{"formula": "the aqueous cleavage of the Si-N bond of Si(NH2)F2-N(SiH3)2 (a cluster model of silicon nitride) by HF with H3PO4", "case": "3 further explicit waters, etchant at 1 mol/L, its parts already together, associative path", "xc": "PBE0-D3(BJ)/SMD//B3LYP-D4", "remark": "this method missed its lab check", "free energy of the pre-reaction complex with respect to the isolated reactants at 25 °C [kJ mol⁻¹]": 19.4, "ΔG of the first intermediate (adduct) vs. separated reactants at 25 °C [kJ mol⁻¹]": -28.3, "ΔG of TS2 vs. separated reactants (Si–O formation, 25 °C) [kJ mol⁻¹]": -0.6, "Gibbs free energy change for forming the third intermediate (adduct) from the isolated reactants at 25 °C [kJ mol⁻¹]": -61.6, "relative Gibbs energy of TS4 (Si-N bond breaking, 25 °C, separated reactants set to zero) [kJ mol⁻¹]": -35.4, "ΔG(separated reactants → product complex) at 25 °C [kJ mol⁻¹]": -65.0}
{"formula": "tetragonal SrTiO3", "sg": "I4/mcm", "case": "Pd on Ti's site, charge -1, spin 1/2, about C1 symmetry, nucleus: O with 1 Ti at 1.82 Å, 1 Pd at 2.13 Å and 3 Sr at 2.56 to 2.76 Å, 2.13 Å from the atom with the most spin, mean of 2 alike", "xc": "HSE06 hybrid DFT", "remark": "some of the distortion may be the host's own", "isotropic ¹⁷O hyperfine constant A_iso [MHz]": -104, "A_dip(¹⁷O) (A∥ = A_iso + 2A_dip) [MHz]": -17.7, "¹⁷O quadrupolar coupling constant CQ [MHz]": -2.40, "EFG asymmetry parameter η": 0.09, "Voronoi spin population of the atom [electrons]": 0.111, "s-projected spin magnetization within the atom's PAW sphere [electrons]": 0.012}
{"formula": "β-Ga2O3", "case": "oxygen self-interstitial adjacent to a hafnium substitutional on gallium, net charge -1, at the Ga lattice position having 6 O atoms 1.94 to 2.07 Å away", "xc": "r2SCAN meta-GGA", "remark": "such values missed their lab check", "average initial-state O 1s core-level shift (CLS, binding-energy scale) from pristine bulk for 2 atoms in the shell 3.1 Å from the defect center, higher in value of the shell's 2 environments [eV]": -0.46, "O 1s binding-energy shift from the defect-free crystal in the initial-state approximation (average of 2 atoms 3.6 Å from the defect center) [eV]": -0.49}
{"formula": "Mn_5 cluster on the clean TiC(100) surface", "case": "lowest total energy among the structures sampled, no cluster-surface reaction", "xc": "r2SCAN+rVV10", "remark": "this method missed its lab check", "cluster binding energy per atom vs. separated adatoms on the surface (positive = bound) [eV]": 0.91, "reaction energy for cluster(N) → cluster(N−1) + isolated adatom, all adsorbed [eV]": 1.34, "binding energy per atom relative to free atoms (positive = bound) [eV]": 2.88, "fragmentation energy into adsorbed clusters of 3 and 2 atoms [eV]": 1.53}